1. AlIn2Mg9 (P4/mmm), Cd_Mg (site 1 of 4), 1 in 36: LDA DOS within ~0.4 eV of EF 0.386 states/eV per atom
2. AuPd3Te8 (C2/m), Cu_Au, 1 in 4: HISS DOS within ~0.4 eV of EF 0.325 states/eV per atom
3. ThSi2-type YSi2 (I41/amd), Sn substituting for Y, 1 in 10: HSE06 DOS within ~0.4 eV of EF 0.362 states/eV per atom
4. CdGdPd (P31m): PBEsol DOS within ~0.4 eV of EF 1.001 states/eV per atom, spin polarization near EF -30.65 %, largest atomic spin magnetic moment 7.016 μ_B
5. Co3NiSi2 (Pmn21), Pd_Co (site 2 of 3), 1 in 12: HISS (remark: doubtful: the cells may be in different spin or electronic states, so their differences needn't come from the stated change) DOS within ~0.4 eV of EF 0.233 states/eV per atom, spin polarization near EF -5.04 %, net spin magnetization integrated over the cell 12.51 μ_B, largest atomic spin magnetic moment 1.496 μ_B
6. B2 RuTi, Sc_Ru, 6.25% Sc: r²SCAN DOS within ~0.4 eV of EF 0.411 states/eV per atom
7. Al5Ru (I4/mcm), Si_Al (2-fold site), 2.5% Si: LDA DOS within ~0.4 eV of EF 0.441 states/eV per atom
8. Pt2Si (P31m), Re_Pt (4-fold site), 1 in 18: PBEsol DOS within ~0.4 eV of EF 0.324 states/eV per atom
9. awaruite (FeNi3): HSE06 DOS within ~0.4 eV of EF 0.257 states/eV per atom, spin polarization near EF -16.26 %, largest atomic spin magnetic moment 3.529 μ_B; vs experiment: ordered moment = 3.1 μB (single crystal, for Fe, 300 K, atomically ordered, neutron scattering)
10. AsS2Sb2 (C2/m), Ga_Sb (3-fold site), 1 in 12: rVV10 (remark: doubtful: the average over energy may be far from the value at the Fermi level itself, and can even change the other way) DOS within ~0.4 eV of EF 0.036 states/eV per atom
11. MoNiP2Sr (I-4m2): PBEsol DOS within ~0.4 eV of EF 0.506 states/eV per atom
12. La2Ni2Sn (P4/mbm), neutral La vacancy, 30-atom cell: HSE06 DOS within ~0.4 eV of EF 0.467 states/eV per atom